Computed values

compound, space group, functional, plasma frequency [eV], rms Fermi velocity [×10⁵ m/s], resistivity times mean free path [×10⁻¹⁶ Ω m²], lowest plasma frequency [eV], highest plasma frequency [eV], resistivity times mean free path along best axis [×10⁻¹⁶ Ω m²]
trigonal Bi4AuTe7, P-3m1, r2SCAN+rVV10, 1.61, 2.39, 51.1, 1.00, 1.84, 40.7